{"formula": "orthorhombic Co-Ni compound CoNi", "sg": "Imma", "experiment": "Co0.5Ni0.5 (alloy, fcc, Fm-3m): saturation moment per atom = 1.173 μB (298 K)", "xc": "PBEsol", "net magnetization [μ_B/atom]": 1.12}